{"compound": "α-cristobalite SiO2(101) terminated by 4.9 non-geminal single silanol groups per nm²", "system": "reaction O-H* + VCl4 → O-VCl3* + HCl (first ligand exchange), 1.63 nm² simulation cell", "method": "transition-state theory on rev-vdW-DF2//r2SCAN+rVV10", "remark": "r2SCAN+rVV10 missed its lab check on barriers", "log10 of the rate constant of crossing the barrier in s⁻¹ (from the adsorbed state, 300 °C)": 8.1, "log10 of the rate constant of crossing the barrier in s⁻¹ (from the adsorbed state, 400 °C)": 8.7}
{"compound": "β-Si3N4(0001) with 6.0 NH2 and 6.0 NH per nm²", "system": "reaction N-TaCl4* + N2H4 → N-TaCl3(NHNH2)* + HCl (co-reactant's ligand exchange; following N-H* + TaCl5 → N-TaCl4* + HCl; the grafted Ta is bonded to one N of the surface; one surface proton has also moved), 1.50 nm² cell", "method": "transition-state theory on HSE06-D3(BJ)//r2SCAN+rVV10 with a ωB97M-V cluster correction", "remark": "r2SCAN+rVV10 missed its lab check on barriers; a higher saddle may lie on the way; other bonds change too; the products lie above the transition state", "log10 of the rate constant of crossing the barrier in s⁻¹ (from the adsorbed state, 400 °C)": 0.9}
{"compound": "otherwise clean 2×1-reconstructed Ge(001) under an in-plane strain of −3.0%", "system": "reaction SiH3* → SiH2* + H* (decomposition of an adsorbed fragment; the group's H moves to a surface Ge atom that is three or more bonds from its site, and its Si atom bonds to a surface Ge atom that is two bonds from its site) at the two atoms of one dimer (Ge-SiH3 and Ge-H), 2.41 nm² simulation cell", "method": "transition-state theory on HSE06-D3(BJ)//r2SCAN+rVV10", "remark": "r2SCAN+rVV10 missed its lab check on barriers; a lower path may exist; a state with two lone dangling bonds may have a lower, spin-polarized form", "log10 of the rate constant of crossing the barrier in s⁻¹ (300 °C)": -1.3, "log10 of the rate constant of crossing the barrier in s⁻¹ (400 °C)": 0.7, "log10 of the rate constant of crossing the barrier in s⁻¹ (500 °C)": 2.2}
{"compound": "H-passivated InN(000-1)", "system": "reaction H* + H* → H2(g) (recombinative desorption) at two neighbouring top atoms (N-H and N-H), H adatoms at 0.75 per surface atom, 1.30 nm² cell", "method": "transition-state theory on r2SCAN+rVV10", "remark": "this method missed its lab check on barriers; a spin crossing wasn't calculated", "log10 of the rate constant of crossing the barrier in s⁻¹ (400 °C)": -19.8, "log10 of the rate constant of crossing the barrier in s⁻¹ (550 °C)": -13.5, "log10 of the rate constant of crossing the barrier in s⁻¹ (700 °C)": -9.1}